Calculated properties

PbRa2O4 [No. 62] | r2SCAN meta-GGA | formation energy -2.0 eV atom⁻¹
β-Zn2BaAs2 [No. 139] | the RPA on formation and cohesion (on PBEsol's orbitals) (remark: from grey As) | RPA energy of formation ΔEf -0.78 eV atom⁻¹
potassium tetrabromozincate [No. 11] | DFT (PBE) | theoretical density 3.06 g/cc | decomposition energy (negative if stable) -24 meV atom⁻¹ | cohesive energy Ec 2.62 eV atom⁻¹
Zn3Cs2TeS3 [No. 12] | r2SCAN+rVV10 | calculated E_gap 1.4 eV
Ba2GdWO6 [Fm-3m] | r2SCAN meta-GGA | largest atomic magnetic moment 6.87 μ_B | saturation magnetization 0.61 T | ferromagnetic stabilization energy relative to the lowest competing magnetic order 23 meV per magnetic atom
SnCs2GeI6 [No. 225] | r2SCAN+rVV10 | theoretical density 4.63 g/cc | decomposition energy (negative if stable) 16 meV atom⁻¹ | cohesive energy Ec 2.74 eV atom⁻¹
CsAuO2 [I41/amd] | r2SCAN meta-GGA | formation energy -0.9 eV atom⁻¹
vanadium triiodide [No. 193] | r2SCAN+rVV10 | formation energy -0.7 eV atom⁻¹ [experimental value: VI3 (phase not stated): formation enthalpy = -280.5 kJ/mol (298 K)]